Simulation summary

## SrGeSeS (Pmc21)
r2SCAN+rVV10 results
density: 4.64 g/cm³
energy above competing phases: 21 meV/atom
cohesive energy: 4.32 eV/atom

## RbLiHfF6 (Pnma)
HSE06, on the structure from r2SCAN results
electronic permittivity in HSE06: 1.98